1. ordered PtGe0.5Si0.5 in P21/m: PBE energy of formation -0.57 eV/atom
2. Li2Al2SeS3 in Pm: MACE-MPA-0 (machine-learned potential) bulk modulus 38 GPa